| Formula | Case | Functional | Remark | Result |
|---|---|---|---|---|
| clean tungsten (110) surface | reaction HfCl4 → HfCl3* + Cl* at a full inhibitor layer of 2,2,6,6-tetramethyl-3,5-heptanedione (enol) (bound by Hthd → C11H19O2* + ½ H2; 1.3 per nm²), cell footprint 1.48 nm², gas pressure set to 10 Pa | transition-state theory on optB88-vdW//r²SCAN+rVV10 | not checked against measurements; from a constrained structure, not a true saddle; the top may be a constrained point on the way into the layer; with estimated vibrations | Arrhenius activation energy of the surface reaction starting from the adsorbed state at 250 °C 0.87 eV; log10 of the surface reaction rate constant relative to the adsorbed state, k in s⁻¹, T = 250 °C 3.8; log10 kr (reverse reaction, kr in s⁻¹) at 250 °C 1.1; log10 of the reactive sticking probability at 250 °C -8.4 |
| amorphous SiO2 surface bearing 4.1 OH groups per nm² | reaction O-H* + Hf(NMe2)4 → O-Hf(NMe2)3* + HNMe2 (Hf(NMe2)4 = tetrakis(dimethylamido)hafnium) at a full inhibitor layer of (3-aminopropyl)triethoxysilane (bound by APTES + H* → SiC7H18NO2* + C2H6O; 1.4 per nm²), cell footprint 1.45 nm², gas pressure set to 10 Pa | transition-state theory on optB88-vdW//r²SCAN+rVV10 | not checked against measurements; from a constrained structure, not a true saddle; one patch of a glass that a learned potential made; the slab has a lower form; with estimated vibrations | Arrhenius activation energy of the surface reaction starting from the adsorbed state at 250 °C 0.39 eV; log10 of the surface reaction rate constant relative to the adsorbed state, k in s⁻¹, T = 250 °C 8.9; log10 kr (reverse reaction, kr in s⁻¹) at 250 °C 9.9; log10 of the reactive sticking probability at 250 °C -2.0 |
| clean ruthenium (0001) surface | reaction HfCp(NMe2)3 → C11H22HfN3* + H* (by C-H scission; HfCp(NMe2)3 = (cyclopentadienyl)tris(dimethylamido)hafnium) at a full inhibitor layer of methanethiol (bound by MeSH → CH3S* + ½ H2; 6.3 per nm²), cell footprint 1.57 nm², gas pressure set to 10 Pa | transition-state theory on rev-vdW-DF2//r²SCAN+rVV10 | not checked against measurements; an unconfirmed saddle; the inhibitors move aside, over an unknown barrier; with estimated vibrations | Arrhenius activation energy of the surface reaction starting from the adsorbed state at 250 °C 1.66 eV; log10 of the surface reaction rate constant relative to the adsorbed state, k in s⁻¹, T = 250 °C -7.6; log10 of the reactive sticking probability at 250 °C -22.5 |
| amorphous Si3N4 with 4.3 NH2 and 4.3 NH per nm² | reaction [C4H10O3Si]H* + Ru(EtCp)2 → [C4H10O3Si]Ru(EtCp)* + EtCpH (Ru(EtCp)2 = bis(ethylcyclopentadienyl)ruthenium) at a full inhibitor layer of butyltrihydroxysilane (bound by Si(nBu)(OH)3 + NH2* → SiC4H11O3* + NH3; 3.4 per nm²), less one molecule per cell,, 1.16 nm² cell, gas at 10 Pa | transition-state theory on rev-vdW-DF2//r²SCAN+rVV10 | not checked against measurements; its edge-sharing tetrahedra may be unusually reactive; one patch of a glass that a learned potential made; the reference layer relaxed to a lower form; the slab has a lower form; with estimated vibrations | Arrhenius activation energy of the surface reaction starting from the adsorbed state at 250 °C 2.10 eV; log10 of the surface reaction rate constant relative to the adsorbed state, k in s⁻¹, T = 250 °C -7.3; log10 kr (reverse reaction, kr in s⁻¹) at 250 °C 4.9; Arrhenius activation energy for desorption of the gaseous product at 250 °C 1.71 eV; log10 of the rate coefficient for desorption of the gaseous product in s⁻¹ at 250 °C 2.0; log10 of the one-way (forward) rate per site in s⁻¹ at 250 °C, with no reverse reaction -11.0 |